Calculated properties

MnRuSn (F-43m, No. 216) / r2SCAN, with independent particles / film extinction coefficient at 193 nm: 1.48 / n_film(193 nm): 1.46 / thickness needed to block 193 nm light to OD 3: 74 nm
TiGeVO6 (P-421m) / r2SCAN+U with the gap of HSE06, with independent particles / film extinction coefficient at 193 nm: 1.18 / n_film(193 nm): 2.20
Sn7Te2Cl10 (P1, No. 1) / r2SCAN+rVV10 with the gap of HSE06, with independent particles / film extinction coefficient at 193 nm: 1.73 / n_film(193 nm): 1.63
ScGaTi2Sn2Nb2O16 (P2) / r2SCAN with the gap of HSE06, with independent particles / film extinction coefficient at 193 nm: 1.21 / n_film(193 nm): 2.34
BaHfS3 (barium hafnium sulfide) (R-3, No. 148) / r2SCAN with the gap of HSE06, with independent particles / film extinction coefficient at 193 nm: 1.29 / n_film(193 nm): 2.56
HfTaIr6B8 (P-6, No. 174) / r2SCAN, with independent particles / film extinction coefficient at 193 nm: 2.04 / n_film(193 nm): 2.22 / thickness needed to block 193 nm light to OD 3: 51 nm
In4AlN5 (Cmc2_1, No. 36) / r2SCAN+rVV10 with the gap of HSE06, with independent particles / film extinction coefficient at 193 nm: 1.19 / n_film(193 nm): 2.31
Hf4NbRhBi2 (I4/mcm, No. 140) / r2SCAN, with independent particles / film extinction coefficient at 193 nm: 2.58 / n_film(193 nm): 2.03 / thickness needed to block 193 nm light to OD 3: 41 nm
SrOs2Si2 (I4/mmm, No. 139) / r2SCAN, with independent particles / film extinction coefficient at 193 nm: 1.99 / n_film(193 nm): 1.86 / thickness needed to block 193 nm light to OD 3: 54 nm
GaGeNbO6 (P-42_1m, No. 113) / r2SCAN with the gap of HSE06, with independent particles / film extinction coefficient at 193 nm: 1.24 / n_film(193 nm): 2.16
TiTa2B3 (Cmcm, No. 63) / r2SCAN+D4, with independent particles / film extinction coefficient at 193 nm: 2.14 / n_film(193 nm): 2.05
Pd2OCl2 (I41/amd) / r2SCAN with the gap of HSE06, with independent particles / film extinction coefficient at 193 nm: 1.11 / n_film(193 nm): 2.31
GdScN2 (R-3m, No. 166) / r2SCAN, with independent particles / film extinction coefficient at 193 nm: 1.54 / n_film(193 nm): 2.50
Mg2Hf2Te4IBr3 (P-3m1, No. 164) / r2SCAN+rVV10, with independent particles / film extinction coefficient at 193 nm: 1.18 / n_film(193 nm): 2.26
PbHfO3 (Pbam) / r2SCAN with the gap of HSE06, with independent particles / film extinction coefficient at 193 nm: 1.48 / n_film(193 nm): 2.98
Mg3GeSe4 (P4/nmm, No. 129) / r2SCAN+rVV10 with the gap of HSE06, with independent particles / film extinction coefficient at 193 nm: 2.17 / n_film(193 nm): 2.31
Mo2IrB2 (Pnnm, No. 58) / r2SCAN, with independent particles / film extinction coefficient at 193 nm: 2.37 / n_film(193 nm): 1.90 / thickness needed to block 193 nm light to OD 3: 45 nm
GeIrTe (P2_13, No. 198) / r2SCAN, with independent particles / film extinction coefficient at 193 nm: 2.33 / n_film(193 nm): 1.64 / thickness needed to block 193 nm light to OD 3: 46 nm
CuAu2O4 (I4_1/a, No. 88) / r2SCAN+U with the gap of HSE06, with independent particles / film extinction coefficient at 193 nm: 1.68 / n_film(193 nm): 2.05
In3TeS2Cl3 (Cmc2_1, No. 36) / r2SCAN+rVV10 with the gap of HSE06, with independent particles / film extinction coefficient at 193 nm: 1.42 / n_film(193 nm): 2.25
Sb4O4BrF3 (Pc, No. 7) / r2SCAN+rVV10 with the gap of HSE06, with independent particles / film extinction coefficient at 193 nm: 1.13 / n_film(193 nm): 2.19
Sr2LaAl2NbO9 (P-3m1, No. 164) / r2SCAN with the gap of HSE06, with independent particles / film extinction coefficient at 193 nm: 1.12 / n_film(193 nm): 2.22
orthorhombic perovskite sodium tantalate (Pnma, No. 62) / r2SCAN with the gap of HSE06, with independent particles / film extinction coefficient at 193 nm: 1.09 / n_film(193 nm): 2.42
HgIn2S4 (mercury indium sulfide) (I-4, No. 82) / r2SCAN+rVV10 with the gap of HSE06, with independent particles / film extinction coefficient at 193 nm: 1.51 / n_film(193 nm): 2.66